Computed values

At the r2SCAN level, a neutral W-site vacancy (VW) in WClF3 [Immm, No. 71] (in the tungsten-rich limit) shows a formation enthalpy of -1.22 eV.

According to r2SCAN, a neutral O vacancy in SrLa3Al4O12 [Im-3m] (O-rich) has a formation enthalpy of 0.37 eV.

According to r2SCANh, a neutral O-site vacancy (VO) in KNa11BiNb3O16 [Cm, No. 8] (in the oxygen-rich limit) has a formation enthalpy of 2.13 eV.

At the r2SCAN level, a neutral Sn-site vacancy (VSn) in Ti25Pd27Sn26 [R3, No. 146] (in the tin-rich limit) shows a formation enthalpy of 2.92 eV.

According to r2SCAN, a neutral Pt-site vacancy (VPt) in Pt3In2 [Pmma, No. 51] (in the platinum-rich limit) has a formation enthalpy of 0.33 eV.

According to r2SCAN, a neutral In vacancy in Au3InSb2 [I4/mmm] (In-rich) has a formation enthalpy of 1.40 eV.

According to r2SCAN+rVV10, a neutral Te-site vacancy (VTe) in Sr2CuAsTe [P6_3/mmc, No. 194] (in the tellurium-rich limit) has a formation enthalpy of 4.20 eV.

At the r2SCAN level, a neutral C vacancy in TiVZnC [P63mc] (C-rich) shows a formation enthalpy of 3.04 eV.

According to HSE06, a neutral O vacancy in NbO(AsO4) [P4/n] (O-rich) has a formation enthalpy of 2.44 eV.

At the r2SCAN+U level, a neutral Ti-site vacancy (VTi) in Y3TiO6 [Ia-3, No. 206] (in the titanium-rich limit) shows a formation enthalpy of 2.97 eV.

At the r2SCAN level, a neutral N-site vacancy (VN) in B3C3N2 [P-6m2, No. 187] (in the nitrogen-rich limit) shows a formation enthalpy of 6.90 eV.

At the r2SCAN+rVV10 level, a neutral Hg-site vacancy (VHg) in Ca2HgSn [Fm-3m, No. 225] (in the mercury-rich limit) shows a formation enthalpy of 0.70 eV.

At the r2SCAN level, a neutral Cd-site vacancy (VCd) in ordered Mg0.5Cd0.5Te [P-4m2, No. 115] (in the cadmium-rich limit) shows a formation enthalpy of 3.29 eV.

According to r2SCAN, a neutral O-site vacancy (VO) in Ag5Nb4O12 [C2/m, No. 12] (in the oxygen-rich limit) has a formation enthalpy of 2.98 eV.

According to r2SCAN, a neutral O vacancy in Pb2ZrTiO6 [P4mm] (O-rich) has a formation enthalpy of 5.35 eV.

According to r2SCAN, a neutral N vacancy in Mg4TiN4 [Cmcm] (N-rich) has a formation enthalpy of 4.12 eV.

At the r2SCAN+U level, a neutral O vacancy in K2MnAlO4 [I-4] (O-rich) shows a formation enthalpy of 4.92 eV.

According to r2SCAN, a neutral Fe vacancy in Fe4Ni5Pt3 [Cmm2] (Fe-rich) has a formation enthalpy of 2.01 eV.

At the r2SCAN level, a neutral N vacancy in Lu7ScHf6N14 [R-3] (N-rich) shows a formation enthalpy of 4.52 eV.

At the r2SCAN level, a neutral Er vacancy in Er2RhSi3 [P63/mmc] (Er-rich) shows a formation enthalpy of 4.55 eV.

At the r2SCAN level, a neutral O-site vacancy (v(O)) in Ba9V4Sb2O24 [P-3m1, No. 164] (in the oxygen-rich limit) shows a formation enthalpy of 1.98 eV.

At the r2SCAN level, a neutral Se-site vacancy (VSe) in K3BaSc4AsSe7 [Cm, No. 8] (in the selenium-rich limit) shows a formation enthalpy of 3.87 eV.

At the r2SCAN level, a neutral Se-site vacancy (VSe) in Y4AlSe3 [Pm-3m, No. 221] (in the selenium-rich limit) shows a formation enthalpy of 4.74 eV.

At the r2SCAN level, a neutral La-site vacancy (VLa) in La3Ag4Sn4 [Immm, No. 71] (in the lanthanum-rich limit) shows a formation enthalpy of 3.99 eV.